DFT results

DFT-HSE06 predicts that monoclinic Ni2Si2TiW (space group #11) has a theoretical Eg of 0.00 eV. optPBE-vdW gives a hexagonal NiSnY(10-10) slab (space group #189) (6.2 Å thick film) a theoretical Eg of 0.00 eV. DFT-HSE06 gives a monoclinic Al2FeLiO6(010) slab (space group #12) (12.6 Å thick film) (remark: not the ground state) a theoretical Eg of 2.71 eV. HISS predicts that a nanosheet of monoclinic Hf3ScTe8 (space group #12) (layer count 2) has a theoretical Eg of 0.00 eV. DFT-HSE06 gives a tetragonal Ga3Rh2Ru(101) slab (space group #123) (8.5 Å thick film) a theoretical Eg of 0.00 eV. DFT-HSE06 gives a hexagonal MgSn5(10-10) slab (space group #189) (14.8 Å thick film) a theoretical Eg of 0.00 eV. HSE03 predicts that an orthorhombic Pt2W(001) slab (space group #63) (4.5 Å thick film) has a theoretical Eg of 0.00 eV. HISS gives the (001) surface of FeAlGe (space group P4/nmm) (5.5 Å film) a theoretical Eg of 0.00 eV.